- CaAg2VO4 (P-1): r²SCAN+U density 5.14 g/cm3, formation energy with respect to competing phases 66 meV atom⁻¹, DOS at the Fermi level 0.03 per eV per atom
- Sc₃MoN₅ (P1̄, #2): r2SCAN meta-GGA total magnetic moment per atom 0.0 μ_B/atom
- La2O3 (Pnma), (100) surface: r2SCAN meta-GGA ionization potential (IP) 5.4 eV
- B₆O₃N₄ (Fdd2, #43): r2SCAN meta-GGA density 2.21 g/cm3, formation energy with respect to competing phases 25 meV atom⁻¹, cohesive energy per atom 6.79 eV atom⁻¹
- θ-aluminum(III) oxide (C2/m, #12): r2SCAN meta-GGA B_0 205 GPa; vs experiment: Al2O3 (phase not stated): bulk modulus 251.2 GPa (adiabatic)
- ScPdBe₂ (Fm3̄m, #225): r2SCAN meta-GGA total magnetic moment per atom 0.0 μ_B/atom
- InGa3O6 (Cm): r2SCAN meta-GGA rigidity modulus 56 GPa, Young's modulus 141 GPa
- Na3AgSn2(OH)2F10 (P1): r2SCAN meta-GGA formation enthalpy -2.4 eV atom⁻¹
- SrMo₆Se₆ (P6̄, #174): HSE06 hybrid DFT calculated minimum direct energy gap 0.47 eV
- MgVO2 (C2/m): r²SCAN+U rigidity modulus 120 GPa, Young's modulus 293 GPa
- Pd₅Te₄ (P4/mmm, #123): r²SCAN+rVV10 formation enthalpy -0.1 eV atom⁻¹
- Cs₂NaLuAl₂V₈Si₁₄O₄₆ (P2, #3): r²SCAN+U+rVV10 formation enthalpy -2.9 eV atom⁻¹